Computed values

amorphous InGaZnO4 (a-InGaZnO4), Zn atom (bonded to 4 O; 2.04 Å from the defect) at an O vacancy holding one H (charge -1; as H on metal; the missing O was bonded to 2 Ga and 2 Zn; nearest metals Zn at 2.0 Å, Ga at 2.0 Å, Zn at 2.0 Å, Ga at 2.4 Å and Zn at 3.3 Å) by LAK on r2SCAN geometries (remark: such values missed their lab check; a learned potential made the glass; metals trap two of the electrons, and in HSE06 such forms are almost never as stable as charge +1) -> electric quadrupole interaction constant C_Q(⁶⁷Zn) 30.0 MHz